Heusler LiNi2Ge by DFT (r2SCAN) => computed band gap 0.00 eV
trigonal CrMn3Ga2C2 in P3m1, No. 156 by DFT (r2SCAN) => shear elastic modulus 94.4 GPa, elastic modulus (E) 231 GPa, Poisson's ratio σ 0.23, density 6.90 g cm⁻³, B 139 GPa, Ranganathan–Ostoja-Starzewski anisotropy index 0.06